Computed values

[GGA-PBE] zinc-blende GaBi: lattice parameter a = 6.455 Å, ρ = 6.883 g cm⁻³, mean NN distance = 2.795 Å